Computed values

HfTi2Te6 (P-31m), 2D form, 1 ML by rev-vdW-DF2 (remark: doubtful) → electronic DOS in a window of about ±0.2 eV centered on the Fermi energy 0.486 states/eV per atom
Ti4N3(100) surface (I4/mmm), 10.4 Å thick film by r2SCAN meta-GGA → electronic DOS in a window of about ±0.2 eV centered on the Fermi energy 0.576 states/eV per atom
In2Te (Cmcm) by r2SCAN meta-GGA → electronic DOS in a window of about ±0.2 eV centered on the Fermi energy 0.350 states/eV per atom
Pd3Au2AgSn6(100) surface (C2/m), 13.2 Å thick film by DFT (PBEsol) (remark: doubtful) → electronic DOS in a window of about ±0.2 eV centered on the Fermi energy 0.368 states/eV per atom
WCuAl(0001) surface (P3_112), 10.6 Å thick film by r2SCAN+SOC → electronic DOS in a window of about ±0.2 eV centered on the Fermi energy 0.642 states/eV per atom
η-TiNi3(0001) surface, 10.3 Å thick film by DFT (PBEsol) → electronic DOS in a window of about ±0.2 eV centered on the Fermi energy 0.930 states/eV per atom
In2GaAs2Sb(10-10) surface (P-3m1), 10.2 Å thick film by HSE06 hybrid DFT (remark: doubtful) → electronic DOS in a window of about ±0.2 eV centered on the Fermi energy 0.266 states/eV per atom
Co2Ag3Cu(11-20) surface (P3m1), 5.4 Å thick film by DFT (PBEsol) → electronic DOS in a window of about ±0.2 eV centered on the Fermi energy 0.733 states/eV per atom, spin polarization near E_F -54.48 %, largest local magnetic moment (spin contribution) 1.812 Bohr magnetons
W4AlSe8 (F-43m), (001) surface, 5.1 Å film by r2SCAN meta-GGA → electronic DOS in a window of about ±0.2 eV centered on the Fermi energy 0.394 states/eV per atom
Pd6Ge2Sb(10-10) surface (P-62m), 12.3 Å thick film by DFT (PBEsol) → electronic DOS in a window of about ±0.2 eV centered on the Fermi energy 0.284 states/eV per atom
Ti2SnN(11-20) surface (P6_3/mmc), 4.7 Å thick film by HSE03 → electronic DOS in a window of about ±0.2 eV centered on the Fermi energy 0.533 states/eV per atom
LaYAgZn (P4mm), (110) surface, 5.1 Å film by HSE06 hybrid DFT → electronic DOS in a window of about ±0.2 eV centered on the Fermi energy 0.973 states/eV per atom
ZrIrGa2 (Cmcm) by HSE12s → electronic DOS in a window of about ±0.2 eV centered on the Fermi energy 0.319 states/eV per atom
MgLaAu2Zn2 (P-3m1) by DFT (PBEsol) → electronic DOS in a window of about ±0.2 eV centered on the Fermi energy 0.591 states/eV per atom
Hf3NbCN2(100) surface (I4mm), 4.5 Å thick film by r2SCAN meta-GGA (remark: doubtful) → electronic DOS in a window of about ±0.2 eV centered on the Fermi energy 0.465 states/eV per atom
Y3Al (Pm-3m), (111) surface, 5.4 Å film by SCAN+rVV10 (remark: doubtful) → electronic DOS in a window of about ±0.2 eV centered on the Fermi energy 1.495 states/eV per atom
BaAl2Ge2 (I4/mmm), (101) surface, 8.1 Å film by DFT (PBEsol) → electronic DOS in a window of about ±0.2 eV centered on the Fermi energy 0.363 states/eV per atom
UPtSn (P-62m), (10-10) surface, 12.6 Å film by DFT (PBEsol) → electronic DOS in a window of about ±0.2 eV centered on the Fermi energy 2.321 states/eV per atom, spin polarization near E_F 70.35 %
Ti4MnIr(110) surface (P4/mmm), 8.5 Å thick film by DFT (PBEsol) → electronic DOS in a window of about ±0.2 eV centered on the Fermi energy 0.966 states/eV per atom, largest local magnetic moment (spin contribution) 0.000 Bohr magnetons
ZrPd2Cu (Pmmn) by r2SCAN meta-GGA → electronic DOS in a window of about ±0.2 eV centered on the Fermi energy 0.386 states/eV per atom
BiTeSe4 (P2/m), 2D form, 2 monolayers by optB86b-vdW → electronic DOS in a window of about ±0.2 eV centered on the Fermi energy 0.492 states/eV per atom
BaCoRhGe2 (I-4m2) by DFT-LDA → electronic DOS in a window of about ±0.2 eV centered on the Fermi energy 0.344 states/eV per atom
RuRhNi2(100) surface (I-4m2), 5.4 Å thick film by HSE06 hybrid DFT → electronic DOS in a window of about ±0.2 eV centered on the Fermi energy 0.832 states/eV per atom
CaAu2GaAl (P4/nmm) by HSE06 hybrid DFT → electronic DOS in a window of about ±0.2 eV centered on the Fermi energy 0.356 states/eV per atom